Simulation summary

YTl2BiSe4 (P2/m)
functional: SevenNet-0 (machine-learned potential)
elastic Debye temperature: 152.9 K

SrCuGe₂ (R3̄m, #166)
functional: GGA-PBEsol
elastic Debye temperature: 259.6 K

BeZn₄Te₅ (I4̄m2, #119)
functional: GGA-PBEsol
elastic Debye temperature: 240.1 K

ordered Cs₀.₅K₀.₅CdCl₂Br (I4/mmm, #139)
functional: B3LYP
elastic Debye temperature: 194.6 K